First-principles data

Crystal  Space group  Method  Result
CaPtIn₆  P4/mmm, No. 123  r²SCAN  average volume of calcium atoms by Bader partitioning 17.3 Å³; average volume of platinum atoms by Bader partitioning 25.6 Å³; average volume of indium atoms by Bader partitioning 26.6 Å³
Li2BiSbSe4  P2/m  r²SCAN  average volume of lithium atoms by Bader partitioning 4.1 Å³; average volume of bismuth atoms by Bader partitioning 23.0 Å³; average volume of antimony atoms by Bader partitioning 22.0 Å³; average volume of selenium atoms by Bader partitioning 34.3 Å³
MoFe14Si  Cmmm  r²SCAN  average volume of molybdenum atoms by Bader partitioning 14.1 Å³; average volume of iron atoms by Bader partitioning 11.5 Å³; average volume of silicon atoms by Bader partitioning 14.0 Å³
Zr₃Pt₄Zn₂  C2/m, No. 12  r²SCAN  average volume of zirconium atoms by Bader partitioning 13.1 Å³; average volume of platinum atoms by Bader partitioning 22.8 Å³; average volume of zinc atoms by Bader partitioning 14.1 Å³